First-principles data

Calculations on an Al$_2$CS(11-20) slab in R3m (5.1 Å film) with PBE yield a WF of 3.6 eV.